AM05 run on lacunar spinel AlMo₄S₈ (F4̄3m, no. 216) finished: electronic density of states near the Fermi level (within about 0.4 eV) = 0.529 states/eV per atom
revPBE run on iron nickel oxide (FeNiO₂) (C2/m, no. 12) (remark: doubtful) finished: electronic density of states near the Fermi level (within about 0.4 eV) = 0.779 states/eV per atom
r2SCAN run on Al₆CuAg₂NiCo₂ (Pmm2, no. 25) finished: electronic density of states near the Fermi level (within about 0.4 eV) = 0.256 states/eV per atom, spin polarization near the Fermi level = -7.71 %, largest on-site spin moment = 0.981 Bohr magnetons
PBE run on Zr₂S₃Te (Pmn2₁, no. 31), -3% biaxial strain parallel to (010), zero out-of-plane strain finished: electronic density of states near the Fermi level (within about 0.4 eV) = 0.409 states/eV per atom
PBEsol run on tungsten molybdenum silicide (W₃Mo₂Si₁₀) (C2/m, no. 12) finished: electronic density of states near the Fermi level (within about 0.4 eV) = 0.126 states/eV per atom
rSCAN run on hafnium silicide (Hf₅Si₃) (P6₃/mcm, no. 193) finished: electronic density of states near the Fermi level (within about 0.4 eV) = 0.437 states/eV per atom
PBEsol run on Pd2CuIn (P3m1), on the lattice of Ag2CuIn (remark: doubtful) finished: electronic density of states near the Fermi level (within about 0.4 eV) = 0.766 states/eV per atom
PBEsol run on Ni8SiGe7 (Pm), +0.8% biaxial strain in the (001) plane (remark: doubtful: the average over energy may be far from the value at the Fermi level itself, and can even change the other way) finished: electronic density of states near the Fermi level (within about 0.4 eV) = 0.295 states/eV per atom
r2SCAN+rVV10 run on Mo3ReSe8 (Pmm2) finished: electronic density of states near the Fermi level (within about 0.4 eV) = 0.233 states/eV per atom
PBE run on KCsNO₈I (I4̄m2, no. 119), +2.4% [110] uniaxial strain (remark: doubtful: the average over energy may be far from the value at the Fermi level itself, and can even change the other way) finished: electronic density of states near the Fermi level (within about 0.4 eV) = 0.639 states/eV per atom
PBE run on hafnium vanadium selenide (HfVSe₄) (Pc, no. 7) finished: electronic density of states near the Fermi level (within about 0.4 eV) = 0.356 states/eV per atom, spin polarization near the Fermi level = 72.64 %, largest on-site spin moment = 1.289 Bohr magnetons
PBEsol run on RuCo2NiSi8 (Cmmm), +2% biaxial strain in the (001) plane, other dimensions held finished: electronic density of states near the Fermi level (within about 0.4 eV) = 0.364 states/eV per atom, ΔE vs. the undeformed cell = 12.46 meV per atom, average in-plane stress (tensile positive) = 7.173 GPa
r2SCAN+D3(BJ) run on Ge₄Si₅C₃ (P3m1, no. 156), P = 6 GPa (remark: doubtful) finished: electronic density of states near the Fermi level (within about 0.4 eV) = 0.128 states/eV per atom
PBE run on hafnium zirconium niobium silicide (HfZrNb₂Si₈) (Imm2, no. 44) finished: electronic density of states near the Fermi level (within about 0.4 eV) = 0.406 states/eV per atom
PBE+SOC run on TaMo2C3 (P-6m2) finished: electronic density of states near the Fermi level (within about 0.4 eV) = 0.396 states/eV per atom
PBEsol run on hafnium zirconium nitride (HfZrN) (Pm, no. 6), -1.5% biaxial strain parallel to (001) finished: electronic density of states near the Fermi level (within about 0.4 eV) = 0.479 states/eV per atom, ΔE vs. the undeformed cell = 4.506 meV per atom, average in-plane stress (tensile positive) = -2.274 GPa
optB88-vdW run on Mo₃TiSe₃Te₅ (P3m1, no. 156), +1.5% biaxial strain parallel to (0001) finished: electronic density of states near the Fermi level (within about 0.4 eV) = 0.275 states/eV per atom
revPBE run on tantalum niobium carbide (Ta₈Nb₂C₅) (C2/m, no. 12), uniaxially strained by +4.5% along [100], zero transverse strain finished: electronic density of states near the Fermi level (within about 0.4 eV) = 0.333 states/eV per atom
PBEsol run on cobalt zinc oxide (CoZnO₂) (P3m1, no. 156), P3m1 configuration, 33% heteroatomic pairs (remark: doubtful) finished: electronic density of states near the Fermi level (within about 0.4 eV) = 0.546 states/eV per atom, spin polarization near the Fermi level = -78.68 %
PBE run on hafnium zirconium nitride (HfZr₂N₃) (P2/m, no. 10), +1.5% biaxial strain parallel to (001), zero out-of-plane strain finished: electronic density of states near the Fermi level (within about 0.4 eV) = 0.337 states/eV per atom, ΔE vs. the undeformed cell = 9.547 meV per atom, average in-plane stress (tensile positive) = 8.158 GPa
r2SCAN run on Ti3V3C4Si2 (P3m1) finished: electronic density of states near the Fermi level (within about 0.4 eV) = 0.428 states/eV per atom
r2SCAN+D3(BJ) run on tungsten titanium molybdenum selenide (W₂TiMoSe₈) (Pmm2, no. 25), P = 1 GPa finished: electronic density of states near the Fermi level (within about 0.4 eV) = 0.244 states/eV per atom
GFN1-xTB (tight binding) run on NbWMo2S8 (Cm), at 1.5 GPa finished: electronic density of states near the Fermi level (within about 0.4 eV) = 0.318 states/eV per atom
LDA run on SnVS₃Se (P2₁/m, no. 11), +1.5% [001] uniaxial strain finished: electronic density of states near the Fermi level (within about 0.4 eV) = 0.595 states/eV per atom, spin polarization near the Fermi level = 39.12 %, largest on-site spin moment = 0.931 Bohr magnetons